Computed values

With PBE0-D3(BJ)/SMD//B3LYP-D4 with no outer waters, we obtain for the aqueous conversion of [Ti(C3H6NO2)(OH)3(H2O)] (distorted octahedral, singlet, ligand bound by 1 amine N and 1 carboxyl O) to [Ti(C3H7NO2)(OH)4] (trigonal bipyramidal, singlet, ligand bound by 1 carboxyl O, protonated at amine N) (balanced by liquid water; ligand, in any protonation state: β-alaninate) (remark: not checked against measurements) a standard Gibbs energy change at 25 °C of -8.5 kJ/mol.

With transition-state theory on HSE06-D3(BJ)//r²SCAN+rVV10, we obtain for the reaction Sn (second layer) + Si (top layer) → Sn (top layer) + Si (second layer) (direct exchange between the top two layers; the two bonded atoms swap places directly, with no adatom or vacancy to help) on clean Si(001)-2×1, strained by +1.5% in its plane (2.44 nm² cell) (remark: not checked against measurements; a bare dimer is flat rather than buckled in some state; on this stretched face a flat dimer may be lower) a log10 of the rate constant of crossing the barrier in s⁻¹ (400 °C) of 3.2, a log10 of the rate constant of crossing the barrier in s⁻¹ (600 °C) of 5.5, a log10 of the rate constant of crossing the barrier in s⁻¹ (800 °C) of 7.0 and a log10 of the rate constant of crossing the barrier in s⁻¹ (1000 °C) of 8.0.

Calculations on a vacancy of Ga in β-Ga2O3 (C2/m) (charge +1, spin 1, on the Ga site with 4 O at a mean 1.84 Å, about C1 symmetry, nucleus: O with 1 O at 1.31 Å and 1 Ga at 2.17 Å, 6.56 Å from the atom with the most spin) with PBEsol on HSE06 geometries (remark: a lower, rearranged state exists; the state is in doubt) yield an isotropic ¹⁷O hyperfine coupling a of -11.8 MHz, an axial ¹⁷O hyperfine coupling b (A∥ = a + 2b) of -44.0 MHz, a quadrupole coupling eQVzz/h of ¹⁷O of 14.3 MHz and a net spin on the atom (in its Voronoi cell) of 0.528 electrons.

With PBEsol ΔSCF on r²SCAN+rVV10 geometries, we obtain for a surface O atom (bonded to 3 Hf; 1.7 Å below the surface's top heavy atom; one of 4 alike) of clean (001) face of HfO2 in the monoclinic phase (remark: its lab check passed, but had no case like this; the surface is metastable, as it has a lower form) a core-level O 1s binding energy (from the vacuum level, calibrated to one measured line) of 536.46 eV and a core-level O 1s binding-energy shift (relative to the substrate's own line) of 0.28 eV.

With r2SCAN, we obtain for cleavage fracture on (100) planes in niobium trialuminide (NbAl3) (I4/mmm, no. 139) (D022 structure) (remark: this method missed its lab check; leaves out plastic flow and lattice trapping) a Griffith mode-I fracture toughness (lowest over the crack front's directions) of 1.07 MPa m^0.5 and a Griffith mode-I fracture toughness (highest over the crack front's directions) of 1.09 MPa m^0.5.

With RPBE on r²SCAN+rVV10 geometries, we obtain for Bi adatom on free-standing graphene with a divacancy having 4 edge C atoms substituted by N (remark: the same calculation in r2SCAN+rVV10 missed its lab check) a binding energy (at its deepest site, against the free atom, positive if bound) of 1.96 eV, an energy relative to the free atom (at the transition state for passing through) of 1.63 eV, an energy relative to an adatom on the pristine sheet (at its deepest site) of -2.07 eV and an energy relative to an adatom on the pristine sheet (at the transition state for passing through) of 1.52 eV.

With r²SCAN+rVV10, we obtain for anatase TiO2 with 1 Hf for Ti in 8 formula units ((101) film at +2% biaxial strain, space group P1, the ideal anatase cell's axes) (remark: not checked against measurements) a lattice constant a of 3.753 Å, a lattice constant b of 3.876 Å, a lattice constant c of 9.816 Å, a volume per formula unit of 35.68 Å³ and a largest deviation of a cell angle from 90° of 1.6 degrees.

Calculations on tetragonal ZrO2 in P42/nmc with La at 6.25% and Al at 6.25% of the cation sites and O vacancies at 3.12% of the O sites for charge neutrality (stress-free, one quasi-random Zr28La2Al2O62 cell) with PBEsol (remark: not checked against measurements; the tetragonal cell is distorted, and is tetragonal only on average) yield a shortest edge of the pseudocubic cell of 5.103 Å, a middle edge of the pseudocubic cell of 5.108 Å and a longest edge of the pseudocubic cell of 5.161 Å.

Calculations on a regular O atom near the interface of amorphous Al2O3 on amorphous InGaZn4O7 (2.1 Å into the amorphous Al2O3 from interface 2, total charge +1, reaction: O-H → H on another O, sought towards the channel's middle) with HISS + transition-state theory with a kT/h prefactor (remark: one path at one site in one model; the products have a lower arrangement; not checked against measurements) yield a log10 of the zero-point-corrected reverse rate per second (at 125 °C) of 4.3 and a log10 of the zero-point-corrected reverse rate per second (at 400 °C) of 8.0.

With r²SCAN + a wind-force scattering model, we obtain for the Al solute–vacancy exchange jump into a neighboring W site of tungsten (W) (Im-3m, no. 229) (2.74 Å jump with fractional vector 0.5, 0.5, 0.5) (remark: this method missed its lab check; the calculated sign isn't robust; its sign is often wrong in transition metals) an electron-wind coefficient K, the wind's effective charge times the resistivity (negative if pushed along the electron flow) (current along the jump) of 26 μΩ cm.

Calculations on a Zn atom (bonded to 4 O at 1.96 to 2.03 Å) (the lower in coupling of 2 such) in amorphous In-Zn mixed oxide with a molar In-to-Zn ratio of 1:3 (defect-free, quenched sample 4) with HSE06 on r²SCAN geometries (remark: such values missed their lab check; a learned potential made the glass) yield a quadrupole coupling C_Q of ⁶⁷Zn of 9.3 MHz.

Calculations on HfCl4 adsorbed on a full inhibitor layer of butylphosphonic acid (bound by BuPO3H2 → PC4H10O3* + ½ H2; 5.7 per nm²), less one molecule per cell, on bare Ru(0001) surface (1.57 nm² cell) with rev-vdW-DF2//r²SCAN+rVV10 (remark: not checked against measurements; the reference layer relaxed to a lower form) yield a molecular adsorption energy (negative if bound) of -0.32 eV.